First-principles data

Na3CeSn2S6 (space group C2/m, No. 12) by r²SCAN → states at the Fermi level 0.43 per eV per atom